We ran r²SCAN+rVV10 on the neutral He interstitial in CaNi$_2$RuO$_6$ [R3, No. 146] (40-atom supercell) and found that its DOS near E$_F$ (about ±0.4 eV) is 0.244 states/eV per atom, its spin polarisation in the vicinity of the Fermi level is 10.63 %, its total spin magnetic moment of the cell is 23.96 μB and its maximum site-projected spin moment is 1.725 μB.
When the (110) surface of RbScO$_2$ [I-42d, No. 122] (6.3 Å slab) is calculated with HSE06 hybrid DFT, the valence band maximum below the vacuum level is 5.1 eV.
We ran HSE06 hybrid DFT on an In substitutional on Ti in a sheet of TiPtSe$_4$ (substituted fraction x = 1/6) (remark: doubtful: it includes the strain energy of another functional's geometry) and found that its substitution energy is 3.4 eV.
When the (101) surface of SrMnSb$_2$ [P4/nmm, No. 129] (4.1 Å slab) is calculated with DFT-LDA (remark: not the ground state), the total magnetic moment per atom is 0.9 μB/atom.
When CeCd$_3$ [I4/mmm, No. 139] is calculated with SCAN+rVV10, the DOS near E$_F$ (about ±0.4 eV) is 0.730 states/eV per atom, the spin polarisation in the vicinity of the Fermi level is 52.71 % and the maximum site-projected spin moment is 0.984 μB.
When the (11-20) surface of CdZn3Se2Te2 [R3m] (6.3 Å film) is calculated with DFT (PBEsol), the surface energy per unit area is 0.3 J m-2.
When HfInN$_2$ [P4/nmm, No. 129] is calculated with HSE06 hybrid DFT, the DOS near E$_F$ (about ±0.4 eV) is 0.140 states/eV per atom.
When the (100) surface of Ga8Sn [I4/mmm] (8.7 Å film) is calculated with r2SCAN meta-GGA, the surface energy per unit area is 0.3 J m-2.
We ran DFT (PBEsol) on Pd10ZnCd [P4/mmm] and found that its DOS near E$_F$ (about ±0.4 eV) is 1.210 states/eV per atom and its ΔE$_{mix}$ vs. P4/mmm Pd$_5$Zn and P4/mmm Pd$_5$Cd is 14.79 meV/atom.
When the neutral O interstitial in ordered Ta$_{0.0625}$Nb$_{0.9375}$ [Cmmm, No. 65] (32-atom supercell) is calculated with r2SCAN meta-GGA, the largest displacement of a host atom is 0.384 angstrom.
When Sc$_6$RhAs$_2$ [P-62m, No. 189] is calculated with DFT (PBEsol), the lowest zone-center optical phonon frequency (negative if imaginary) is 62.00 1/cm.
We ran HSE06 hybrid DFT on a neutral H interstitial in La2RhAl4Ge2 [C2/m] (36-atom cell) and found that its DOS near E$_F$ (about ±0.4 eV) is 0.304 states/eV per atom.
When Mn4Al4SiGe3 [I4mm] is calculated with r2SCAN meta-GGA, the total magnetic moment per atom is 0.7 μB/atom.
When the (110) surface of Co$_2$PtAl$_3$ [P4/mmm, No. 123] (7.9 Å slab) is calculated with HISS (remark: doubtful: it includes the strain energy of another functional's geometry), the surface energy per unit area is 1.0 J m-2.
We ran HSE06 hybrid DFT on a neutral vacancy on the Ca sublattice in BaCaTa$_2$O$_6$ [P4/mmm, No. 123] (40 atoms per supercell, pure elements as reference) (remark: doubtful: it includes the strain energy of another functional's geometry) and found that its defect formation enthalpy ΔH$_f$ is 0.0 eV.
When a Cr substitutional on Ta in HfZrTaS$_6$ [P3m1, No. 156] (substituted fraction x = 1/4) is calculated with r2SCAN meta-GGA, the DOS near E$_F$ (about ±0.4 eV) is 0.223 states/eV per atom, the spin polarisation in the vicinity of the Fermi level is 9.44 % and the maximum site-projected spin moment is 2.937 μB.
We ran SOGGA on an Ag substitutional on Pd in δ-Pd$_2$Al$_3$ (substituted fraction x = 1/18) and found that its substitution energy is 1.7 eV.
We ran DFT (PBEsol) on the (110) surface of CrMn2Ni [P4/mmm] (8.2 Å film) (remark: doubtful) and found that its workfunction is 4.9 eV.
When Mg2Ga [P63/mmc] is calculated with HSE12, the theoretical band gap E$_g$ is 0.0 eV.
We ran DD-RSH-CAM on the neutral Li interstitial in RbGeSbBr$_6$ [P312, No. 149] (27-atom supercell) (remark: doubtful: the cell's symmetry or starting geometry may have kept it from a lower structure) and found that its theoretical largest spacing between adjacent energy levels near the Fermi level is 2.176 eV, its theoretical energy of the lowest unoccupied state relative to the highest occupied state is 2.176 eV and its maximum site-projected spin moment is 0.557 μB.
When a Ga substitutional on Si (6-fold site) in benitoite-type BaSi$_4$O$_9$ (substituted fraction x = 1/8) is calculated with MACE-MPA-0+D3(BJ) (machine-learned potential), the substitution energy is 3.8 eV.
When the (110) surface of FeCo2Ni2 [I4mm] (5.2 Å film) is calculated with r2SCAN meta-GGA, the total magnetic moment per atom is 1.7 μB/atom.
When the neutral In self-interstitial in InYAl$_2$N$_4$ [P3m1, No. 156] (+3% biaxial strain in the (0001) plane of the ordered structure, 32-atom supercell) is calculated with HSE06 hybrid DFT (remark: doubtful), the total spin magnetic moment of the cell is 0.500 μB and the maximum site-projected spin moment is 0.095 μB.
When BGe$_{11}$N$_{16}$ [P1, No. 1] is calculated with r²SCAN+D3(BJ)-ATM, the maximum site-projected spin moment is 0.279 μB.